[DFT-r2SCAN] orthorhombic Mo6Nb3TaW2 (space group Immm), pressurized to 12 GPa: calculated energy gap = 0.0 eV